* In7GaSb5As3 [P3m1]: PET-OMat-S+D3(BJ) (machine-learned potential) arithmetic mean of the Voigt and Reuss shear moduli 17.85 GPa, isotropic Young's modulus in the Voigt–Reuss–Hill (VRH) scheme 47.18 GPa, elastic modulus C11 69.31 GPa, elastic modulus C12 36.23 GPa, elastic modulus C13 23.68 GPa, elastic modulus C33 91.24 GPa
* MgGeO2 [I4mm]: rev-vdW-DF2 (remark: without LO-TO splitting) highest Γ-point phonon frequency 622 1/cm
* Sr2Cu2ZnO2Se2 [I4/mmm]: DFT-LDA atomic volume 15.8 Å3/atom
* InAl3SbAs3 [#156], +1% (0001) biaxial strain: PET-MAD-S 1.6 (machine-learned potential) atomic volume 26.2 Å3/atom
* IrTaO4 [P2/c]: r2SCAN meta-GGA E_f -2.03 eV atom⁻¹
* VNbO4 [#11], sheared by +4.5% between the [001] and [100] axes: SCAN net spin moment 0.33 μB per atom
* YSc4N5 [#166], -2% [1-100] uniaxial strain: DFT (PBEsol) ΔE vs. the undeformed cell 5.579 meV per atom, tension-positive uniaxial stress -7.459 GPa
* MnFe3Co3Pt [Pmm2], +2.4% biaxial strain in the (010) plane, other dimensions held: r2SCAN meta-GGA N(E) within ~0.2 eV of E_F 0.583 states/eV per atom, spin polarization near the Fermi level -53.18 %, largest local spin magnetic moment μ_spin 3.542 μ_B, ΔE vs. the undeformed cell 18.37 meV per atom, ⟨σ_∥⟩ (tension positive) 9.159 GPa